DFT (PBEsol) run on α-cristobalite SiO₂(101) slab bearing 4.9 single silanols (≡Si-OH) per square nanometer of surface, band of the Si-O stretch of OH bonded to Si (mixed with the bend of OH bonded to Si; motion of the slab's own bonds; 8 modes per cell) at the reacting site before the step O-H* + SiPh(OMe)3 → O-SiPh(OMe)2* + MeOH, 1.6 nm² supercell (remark: such values missed their lab check in r2SCAN+rVV10) finished: harmonic vibrational frequency (intensity-weighted average) = 910 cm-1